{"formula": "Sc₄TeSe₃Cl₄", "sg": "Fmm2, orthorhombic", "xc": "r²SCAN+D3(BJ)", "mixing energy relative to ScSeCl and ScTeCl in the Pmmn structure [meV per atom]": 11.98}